First-principles data

When ZrVCSn in #156 is calculated with PET-OMat-S (machine-learned potential), the E<sub>f</sub> is 0.77 eV per atom.
We ran r2SCAN meta-GGA on Pb<sub>2</sub>WTeO<sub>8</sub> in #82 and found that its E<sub>f</sub> is -1.63 eV per atom.
We ran PET-OMat-S (machine-learned potential) on ordered CuGaS<sub>0.5</sub>Se<sub>1.5</sub> in #5 and found that its E<sub>f</sub> is -0.50 eV per atom.
We ran PET-OMat-S (machine-learned potential) on Mg<sub>3</sub>Se<sub>2</sub>Te in #156 and found that its E<sub>f</sub> is -1.11 eV per atom.
When HfW<sub>2</sub>VSi<sub>4</sub> in #6 is calculated with PET-OMat-S (machine-learned potential), the E<sub>f</sub> is -0.26 eV per atom.
When HfTi<sub>2</sub>Mo<sub>3</sub>N<sub>6</sub> in #156 is calculated with GGA-PBE, the E<sub>f</sub> is -0.88 eV per atom.
We ran GGA-PBEsol on RuSi in Fm-3m (remark: doubtful: it includes the strain energy of another functional's geometry) and found that its E<sub>f</sub> is 0.01 eV per atom. As measured, RuSi (phase not stated) has a formation enthalpy of -67 kJ/mol (298 K).
We ran DFT-LDA on Pd2InGe in Pmn21 (remark: doubtful: it includes the strain energy of another functional's geometry) and found that its E<sub>f</sub> is -0.46 eV per atom.
We ran GGA-PBE on GeTaCSn in P3m1 (remark: doubtful: it includes the strain energy of another functional's geometry) and found that its E<sub>f</sub> is 0.74 eV per atom.
We ran GGA-PBE on ordered Ta<sub>0.25</sub>Nb<sub>0.75</sub>P in #9 (Cc ordering, 38% unlike pairs) and found that its E<sub>f</sub> is -1.02 eV per atom.
When trigonal Mo3ReS4Se4 in P3m1, No. 156 is calculated with GGA-PBE (remark: doubtful: it includes the strain energy of another functional's geometry), the E<sub>f</sub> is -0.63 eV per atom.
We ran r2SCAN meta-GGA on TaNbSe<sub>5</sub> in #107 (remark: doubtful: it includes the strain energy of another functional's geometry) and found that its E<sub>f</sub> is -0.35 eV per atom.